Calculated properties

formula  case  theory  remark  infrared intensity per cell, sum of the two in-plane polarizations [km/mol]
α-cristobalite SiO2(101) with 4.9 single silanols per nm²  band of the O-H stretch of weakly hydrogen-bonded OH bonded to Si (one mode per cell) at the reacting site before the step O-HfCl3* + tBuOH → O-HfCl2(OtBu)* + HCl (earlier: HfCl4 binds at O-H and loses Cl as HCl), 1.6 nm² cell  PBEsol  not checked against measurements; rough, from few k-points  450